Computed values

At the B3LYP-D4/C-PCM level, the first transition state in the aqueous cleavage of the Sn-O bond of Sn(CH3)(OH)2-OSn(OH)2CH3 (a cluster model of a tin-oxo resist) by H2PO4⁻ (3 further explicit waters, etchant at 1 mol/L, a path on which the metal first binds the new group; at this point: Sn-O forms) (remark: the vibrations don't confirm a saddle) shows a Sn(central)–O(leaving) bond length of 1.996 Å, an unsigned wavenumber of the imaginary mode of 25 cm^-1, a Sn-O distance (forming bond) of 3.528 Å and a bond angle between the attacking and departing groups of 68 deg.

According to B3LYP-D4/C-PCM, the second transition state in the aqueous cleavage of the Sn-O bond of Sn(CH3)(OH)2-OSn(OH)2CH3 (a cluster model of a tin-oxo resist) by NH3 (3 further explicit waters, etchant at 1 mol/L, a path on which the metal first binds the new group; at this point: 2 H transfers) has a Sn(central)–O(leaving) bond length of 2.158 Å and an unsigned wavenumber of the imaginary mode of 400 cm^-1.